crystal & space group & theory & cell volume per atom [Å3/atom] \\
\hline
Zr$_3$SSe$_5$ & Cm, No. 8 & r2SCAN+rVV10 & 25.3 \\